First-principles data

monoclinic hafnium(IV) oxide (P2_1/c), copper–zirconium defect pair (Cu_i–Zr_Hf), charge -1, atom: Cu with 4 O at 1.95 to 2.38 Å, 4 Hf at 2.54 to 2.81 Å and 1 Zr at 2.58 Å, part of the defect by PBEsol ΔSCF on r2SCAN geometries (remark: such values missed their lab check, which had only other elements) -> Cu 2p binding energy minus that of copper substituting for hafnium in charge state -3 2.29 eV
pristine Ir(111), ordered monolayer of the phosphonic acid C6H2F5O3P (R-PO(OH)2 → RPO3H* + ½ H2, R = pentafluorophenyl), grafting density 2.62 molecules/nm², 1 per simulation cell by BEEF-vdW on rev-vdW-DF2 geometries (remark: this kind of calculation missed its lab check; such changes were mostly too negative) -> ΔΦ -0.50 eV
α-cristobalite SiO2(101) with a trimethylsiloxy grafting density of 2.4 nm⁻² and 2.4 OH groups per nm², band of the rock of CH3 bonded to Si (mixed with the antisymmetric Si-C stretch of CH3 bonded to Si; motion of the slab's own bonds; the 2nd highest in wavenumber of 3 such; 6 modes per cell) at the reacting site after the step O-H* + SiMe3(NMe2) → O-SiMe3* + HNMe2, supercell cross-section 1.6 nm² by r2SCAN+rVV10 (remark: not checked against measurements; one of several forms of this termination; the product may have lower forms; less sure, as it couples to atoms that were held) -> IR band intensity per simulation cell (electric field along the surface normal) 36 km/mol
GeO2 (amorphous), reaction Ge-O + HCl → Ge-Cl + H-O of one molecule with one Ge-O bond, for one 1.75 Å Ge–O bond chosen for its low-energy transition state, attacked Ge coordinated by 4 O, leaving O by 2 Ge, Ge–O–Ge angle 128° by PBE0-D3(BJ) on r2SCAN+rVV10 geometries (remark: the same calculation in r2SCAN+rVV10 missed its lab check on reaction energies; a learned potential made the glass) -> ΔE_r with respect to the isolated gas molecule and the empty glass host (exothermic if < 0) -0.37 eV
clean TiN(100), surface Ti atom (bonded to H and 5 N; 0.1 Å above the adsorbate-free surface's top heavy atom) beside the adsorbed product of the step SiH4 → SiH3* + H*, θ = 0.86 nm⁻² by RPBE ΔSCF on r2SCAN+rVV10 geometries (remark: its lab check passed, but had no case like this; the program warned about the relaxation's electronic state; its calibration, in a metal, may not carry over; the product may have lower forms) -> Ti 2p3/2 binding energy (referenced to the Fermi level, calibrated to one measured line) 454.94 eV
diamond cubic Si (Fd-3m), Al on Si's site next to In on Si's site, net spin 0 μB at charge 0 and 1 μB at charge -1 by r2SCAN meta-GGA (remark: such barriers missed their lab check, and real ones can be far lower) -> classical thermal barrier for electron capture from the 1D configuration-coordinate model, starting charge state 0 0.05 eV, Marcus barrier for electron capture in charge state 0 0.09 eV, ΔE_b for h⁺ capture (Marcus), initial charge state -1 0.10 eV
(La, Na) co-doped Ruddlesden-Popper Sr5Ti4O13 (1 La and 1 Na on Sr sites per 2 formula units), most stable ordering found, fully relaxed to zero stress, space group P1, a ≤ b in the undistorted Ruddlesden-Popper cell by PBEsol on r2SCAN+rVV10 geometries (remark: this method missed its lab check) -> clamped-ion permittivity ε_∞,a 5.76, clamped-ion permittivity along the b axis 5.76, cc component of the high-frequency dielectric tensor ε_∞ 5.32
bare wurtzite ZnO(10-10), Ti atom (in C9H21O3Ti; bonded to 3 O, and to 2 O and Zn of the surface) of the adsorbed product of the step Ti(OiPr)4 → Ti(OiPr)3* + OiPr*, coverage 0.75 per nm² by HSE06 ΔSCF on r2SCAN+rVV10 geometries (remark: not checked against measurements; the product may have lower forms; less sure, as electrons probably drifted into a level that the hole pulls down; less sure for a transition metal in a compound) -> core-level Ti 2p3/2 binding-energy shift (relative to Ti bonded to 4 O in gaseous Ti(OiPr)4) 0.81 eV
bare Cu(100) surface, recoil ejection of Cu from the surface, impulse to the outermost Cu atom at 25° from the outward normal along a random open azimuth, 8 Cu–Cu bonds to the surface, 1.01 nm² surface cell at 0 K by r2SCAN meta-GGA (remark: this method missed its lab check on differences between elements' cohesive energies) -> energy required to fully detach neutral Cu without re-optimisation of any atomic positions 4.54 eV
a single Co adatom on Al(111) with Mn in a quarter of its top layer by RPBE (remark: not checked against measurements; a lower route may have been missed; a lower site may have been missed; the adatom is metastable, as it's lower once it enters or rearranges the surface; the adatom is partly embedded, or the surface buckles under it; functionals disagree on its spin; the added element's arrangement is assumed) -> E_a for hopping along the fast-diffusion direction 1.113 eV, exchange-mechanism migration barrier of the adatom at the surface 0.164 eV
Ni(PF3)4* on Al-terminated NiAl(100) by optB88-vdW//rev-vdW-DF2 (remark: the same calculation in rev-vdW-DF2 missed its lab check; some starts fell apart, so it may be short-lived) -> chemisorption or physisorption energy (negative if bound) -0.60 eV, formation energy relative to Ni(s), HF(g), PH3(g) and H2(g) -8.65 eV
gaseous CoFCl(tmeda), name: chlorofluoro(tetramethylethylenediamine)cobalt by G0W0@ωB97X-D3(BJ)//ωB97X-D3(BJ) (remark: not checked against measurements) -> vertical ionization energy from occupied level 7 (counted from the HOMO, degenerate levels as one) 9.9 eV, vertical ionization energy from occupied level 8 (counted from the HOMO, degenerate levels as one) 10.2 eV, vertical ionization energy from occupied level 9 (counted from the HOMO, degenerate levels as one) 10.6 eV, vertical ionization energy from occupied level 10 (counted from the HOMO, degenerate levels as one) 10.7 eV, vertical ionization energy from occupied level 11 (counted from the HOMO, degenerate levels as one) 10.8 eV, vertical ionization energy from occupied level 12 (counted from the HOMO, degenerate levels as one) 11.0 eV
amorphous In-Zn mixed oxide with a molar In-to-Zn ratio of 2:1, O atom (bonded to 3 In and 2 Zn; 2.79 Å from the defect) at an O vacancy (charge +2; the missing O was bonded to 3 In; nearest metals In at 1.9 Å, In at 2.2 Å, In at 2.5 Å, In at 3.0 Å and In at 3.2 Å) by HSE06 on r2SCAN geometries (remark: such values missed their lab check; a learned potential made the glass) -> ¹⁷O C_Q -2.25 MHz
CH3* on Si-terminated NiSi2(111) precovered by CO* at 7.8 nm⁻², cell cross-section 1.15 nm^2 by rev-vdW-DF2 (remark: the surface itself rearranges; the layer rearranges into a lower form than its reference; the layer has a lower arrangement that the search missed; the layer is metastable) -> d_min(C–Si), adsorbate C to surface Si 1.90 Å, C–H bond length in the adsorbate 1.10 Å
amorphous In-Ga-Zn-O (In:Ga:Zn = 3:2:1), O atom (neighbours Ga at 1.81 Å (which has 4 O), Zn at 2.00 Å (4 O), In at 2.08 Å (5 O); 2.46 Å from the defect) at an O vacancy (charge +2; the missing O was bonded to 1 In, 1 Ga and 1 Zn; nearest metals In at 2.2 Å, Ga at 2.5 Å, Zn at 2.7 Å, Zn at 2.7 Å and In at 3.5 Å), 1 eV broadening, energies calibrated against the measured ZnO peak by LAK with a full core hole on r2SCAN geometries (remark: such values missed their lab check; a learned potential made the glass) -> leading-edge position of the O K-edge XAS at σ_abs = 0.25 Mb 531.41 eV, absorption-weighted mean photon energy ⟨E⟩ at the O K edge from 528 to 548 eV 538.50 eV, energy of the 1st of 2 peaks in the oxygen K-edge X-ray absorption spectrum 534.7 eV, energy of the 2nd of 2 peaks in the O K-edge XANES 538.5 eV
GaF3(01-12) slab with one more GaF3 unit, reaction Ga(C2H5)2* + F* + C2H6(g) → Ga(C2H5)3* + HF(g) at the added Ga atom (originally bonded to 6 F), 2.01 nm^2 surface supercell by HSE06-D3(BJ)//r2SCAN+rVV10 (remark: not checked against measurements; a state may be metastable) -> reaction energy of ligand uptake 1.75 eV
threefold-coordinated Si with back bonds to one Ge, one O and one Si near the interface of HfO2/SiO2 on Si-strained Si0.75Ge0.25(001), 0.6 Å into the Si0.75Ge0.25 from interface 1, the upper (001) face of Si0.75Ge0.25 against SiO2, total charge -1, reaction: Si-H + H in a bond of the channel → bare Si + H2 by HSE06 hybrid DFT (remark: one path at one site in one model; the bonds that change differ from those named; only one step of a longer route, starting from an intermediate; this method missed its lab check) -> forward activation energy 1.24 eV, reverse activation energy 0.82 eV, ΔE_rxn 0.42 eV
an extra Na atom in amorphous HfAl2O5, charge +1, Fermi level at mid-gap, mean over cells' lowest sites by r2SCAN meta-GGA (remark: not checked against measurements; a learned potential made the glass; the glass settled further in some cells) -> incorporation energy with respect to bulk Na -1.67 eV, solution energy relative to a free sodium atom -2.75 eV
protolytic elimination of CH4 from Ti(CH3)Cl3 + HI to form TiCl3I in the gas phase by PBE0-D3(BJ)//ωB97X-D3(BJ) (remark: the same calculation in ωB97M-V missed its lab check on transition metals' reaction enthalpies) -> enthalpy change of the reaction at 298 K -149.2 kJ mol⁻¹
zinc-blende gallium monoarsenide (F-43m), silicon–nitrogen defect pair (SiGa–NAs), charge 0, spin 1/2, about Cs symmetry, nucleus: Ga with 4 As at 2.45 to 2.48 Å, 6.7 Å from the atom with the most spin, mean of 2 alike by DD-PBE0 on HSE06 geometries (remark: this charge is never the stable one; probably depends on the cell's size) -> Voronoi spin population of the atom 0.012 electrons
CoAl (Pm-3m), He migration by the interstitial mechanism, under 1 bar of He, as if the solution stayed dilute and no compound formed by PBEsol + harmonic transition-state theory on rescaled r2SCAN geometries and vibrations (remark: not checked against measurements; run without spin, though r2SCAN would give the crystal moments; the barrier differs much at the rougher settings that chose the path) -> log10 P (permeability in atoms/m/s, T = 100 °C) -60.6, log10 P (permeability in atoms/m/s, T = 400 °C) -26.0, log10 P (permeability in atoms/m/s, T = 800 °C) -10.0
hydroxylated h-La2O3(0001) with 10.0 OH/nm², reaction O-H* + TiCl4 → O-TiCl3* + HCl (first ligand exchange), periodic surface cell, 1.20 nm² by RPBE//r2SCAN+rVV10 (remark: r2SCAN+rVV10 missed its lab check on barriers; the products lie above the transition state; the saddle covers only part of the step) -> ΔE_TS with reactants at infinite separation as reference -1.43 eV
Si0.5Ge0.5(100) 2×1 with a single F bonded to each dimer atom, etch step (*Ge)GeF3 + *Ge-F → *Ge + *Ge + GeF4(g) (GeF4 leaving, with a neighbour's F; once the site has reacted with 2 F2), 1.22 nm^2 surface supercell by r2SCAN+rVV10 (remark: one random arrangement of the alloy) -> zero-point vibrational energy correction to the reaction energy, final state the separated products -0.03 eV
wurtzite gallium mononitride, hydrogen–cadmium defect pair (H_i–Cd_Ga), lowest-energy structure taken separately for each charge by HSE06 hybrid DFT (remark: not checked against measurements) -> lowest principal elastic dipole moment at charge 0 (positive sign: defect expands the lattice) 10.9 eV, second-largest principal component of the elastic dipole tensor for charge state 0 (positive if the defect expands the lattice) 15.1 eV, highest principal component of the elastic dipole tensor, P_max (charge state 0, positive for expansion of the host) 15.3 eV